Simulation summary

crystal & space group & theory & result \\
\hline
CaAl2SnO6 & R3 & DFT-PBEsol & GH 95.89 GPa; VRH-averaged elastic modulus E 241.6 GPa; C11 350.3 GPa; C12 143.2 GPa; C13 77.41 GPa \\
trigonal K3LuNb2O8 & P-3m1 & DFT-PBEsol & GH 24.15 GPa; VRH-averaged elastic modulus E 61.30 GPa; C11 98.12 GPa; C12 28.30 GPa; C13 13.00 GPa \\
orthorhombic In3Ga3PAs5 & Pmm2 & DFT-PBEsol & GH 33.83 GPa; VRH-averaged elastic modulus E 86.10 GPa; isotropic Poisson ratio (VRH) 0.272; HV (empirical estimate) 5.109 GPa; speed of sound (longitudinal, polycrystalline) 4.502 km/s; S-wave velocity of the polycrystalline material 2.518 km/s \\
monoclinic Co10SiGe & C2/m & MACE-MPA-0 (machine-learned potential) & GH 87.91 GPa; VRH-averaged elastic modulus E 229.7 GPa; Γ-point frequency of the computational cell's topmost phonon branch 269.7 1/cm; mixing energy relative to Co5Ge and Co5Si in the Cmmm structure 2.762 meV per atom; isotropic Poisson ratio (VRH) 0.306; speed of sound (longitudinal, polycrystalline) 6.021 km/s \\